Simulation summary

| crystal | space group | method | formation energy [eV/atom] |
|---|---|---|---|
| Ni₃La₄ | No. 220 | PBEsol | -0.21 |